DFT results

Crystal; Symmetry; Case; Functional; Result
Al₂RhRu; #10; P2/m-ordered; DFT-r2SCAN; volume per atom 13.2 Å3/atom
Pd₃Co₂Si₁₀; #139; +0.8% biaxial strain parallel to (001); DFT-PBEsol; volume per atom 14.4 Å3/atom
Hf₃N₄; #220; +2.4% biaxial strain parallel to (001); SevenNet-l3i5 (machine-learned potential); volume per atom 15.8 Å3/atom
L21 GaNi₂Ti; -; cell parameters taken from TiNi₂Al; LAK; "electronic DOS in a window of about ±0.2 eV centered on the Fermi energy 0.778 states/eV per atom; mean Fermi velocity ⟨vF⟩ 3.027 10⁵ m/s; spin polarisation of the electronic states near the Fermi level -2.72 %; largest local magnetic moment (spin contribution) 0.131 μB"